First-principles data

Task: estimate the r2SCAN result for Ag4BC (P4/mmm).
Answer: volumetric mass density 8.613 g/cm³, mean nearest-neighbor separation 2.417 Å, average distance between B and its 8 nearest neighbours 2.414 Å and average distance between C and its 8 nearest neighbours 2.432 Å